F at the bcc Mo Σ9 (221)[1-10] symmetric tilt GB, most stable interstitial site, one solute atom per 0.89 nm²; DFT-r2SCAN (remark: this method missed its lab check); solute segregation energy, referenced to a substitutional site in bulk Mo (negative values favour segregation): -2.94 eV